At the DFT (PBE) level, N₂TaV (P-6m2) (remark: doubtful) shows a density of states N(E) averaged over approximately EF ± 0.2 eV of 0.085 states/eV per atom.